DFT results

Within LAK, LiTaTe2 (space group P63/mmc, no. 194) (remark: doubtful) is found to have an electron band mass of 0.48 m_0.
Within r²SCAN, BeZn3S4 (space group P-43m, no. 215) is found to have an electron band mass of 0.25 m_0.
Within GGA-PBEsol, Rb2PdF2IBr (space group Pm) is found to have an electron band mass of 0.94 m_0.
In2Al3P4As (space group Imm2) was studied in DFT-LDA (remark: doubtful), where its electron band mass equals 0.34 m_0.
RbKInF5 (space group Pmmm, no. 47) was studied in GGA-PBEsol, where its electron band mass equals 0.64 m_0.
Cs3Rb3Cl2Br4 (space group C2, no. 5) was studied in GGA-PBEsol, where its electron band mass equals 0.38 m_0.
Cs2GaCl5 (space group I4mm, no. 107) was studied in r2SCAN+D4, where its electron band mass equals 0.69 m_0.
Within WC, Sr3ZnN2O (space group P4/mmm, no. 123) (remark: doubtful) is found to have an electron band mass of 0.55 m_0.
BaTiN2 (space group P4/nmm, no. 129) was studied in GGA-PBEsol (remark: doubtful), where its electron band mass equals 0.22 m_0.
Within BLYP, NaLiCdI4 (space group P2/m, no. 10) is found to have an electron band mass of 0.50 m_0.
CsRb2LuI6 (space group R3, no. 146) was studied in SOGGA (remark: doubtful), where its electron band mass equals 2.11 m_0.
Within GGA-PBEsol, SrBaMgPAs (space group Cmc21, no. 36) is found to have an electron band mass of 0.45 m_0.
InPO4 (space group I-4, no. 82) was studied in r²SCAN, where its electron band mass equals 0.60 m_0.
TaRuAs (space group F-43m, no. 216) was studied in GGA-PBEsol, where its electron band mass equals 0.25 m_0.
Within HSE, NaGaGeO4 (space group I-4, no. 82) is found to have an electron band mass of 0.41 m_0.
AuSbF6 (space group R-3) was studied in HISS, where its electron band mass equals 0.60 m_0.